First-principles data

According to DFT-HSE06, Cl substituting for C neighboring a Si-on-C antisite defect in 4H-SiC (4H polytype, charge +2, spin 1/2, on the hexagonal site of C and the quasi-cubic site of C, about Cs symmetry, nucleus: Cl with 4 Si at 2.23 to 2.54 Å, part of the defect, 2.54 Å from the atom with the most spin) (remark: the isotropic part lacks core polarization; in a test radical the isotropic part was over 25% off the all-electron value) has an a_iso(³⁵Cl) of 66.4 MHz and an axial part b of the chlorine-35 hyperfine interaction (where A∥ = a + 2b) of 1.49 MHz.